Computed values

## CuScSe2 [I-42d, #122]
GGA-PBEsol results
calculated Eg (direct): 1.273 eV